| Formula | Space group | Case | Method | Remark | Result | experiment |
|---|---|---|---|---|---|---|
| ilmenite-type ZnTiO3 | R-3 | - | PBEsol+U | - | calculated maximum bandgap in the neighbourhood of the Fermi energy 3.551 eV; calculated energy gap between occupied and unoccupied states 3.551 eV | band gap = 3.06 eV |
| YCuPb | P63mc | (10-10) slab, film thickness 15.8 Å | LDA | - | work function 4.64 eV | - |
| Sb4Te3 | R-3m | Mn_Sb (6-fold site), substituted fraction x = 1/28 | PBEsol | doubtful: the moment doesn't fit the electron count, so bands are partly filled on this k-mesh | net magnetic moment of the simulation cell (spin only) 4.415 μB; largest on-site spin moment 4.109 μB | - |
| LaCu2O4 | I41/a | - | r2SCAN | - | mean atomic volume 12.0 Å^3/atom | - |
| MoVS4 | - | I_S (next to 2 Mo and 1 V) in a sheet, substituted fraction x = 1/24 | vdW-DF3-opt2 | - | DOS near EF (about ±0.4 eV) 0.472 states/eV per atom | - |
| ordered Cs0.5K0.5NaSe0.5Te0.5 | P4mm | - | PET-OMat-S (machine-learned potential) | - | bulk modulus K 15 GPa | - |
| ordered Ta0.5Nb0.5WSe4 | P3m1 | vanadium replacing tungsten (site 2 of 2), substituted fraction x = 1/8 | MACE-MPA-0 (machine-learned potential) | doubtful: it includes the strain energy of another functional's geometry | substitutional energy -0.16 eV | - |
| ordered Sn0.5Ge0.5 | P21 | (100) slab, H-passivated thin film, t = 12.6 Å | r2SCAN | - | calculated direct gap Eg,dir 0.858 eV | - |